Task: estimate the HSE06 result for a (110) slab of Ba3In2P4 (C2/c) (InP termination above Ba, from the bulk band edges).
Answer: electron affinity (EA) 2.0 eV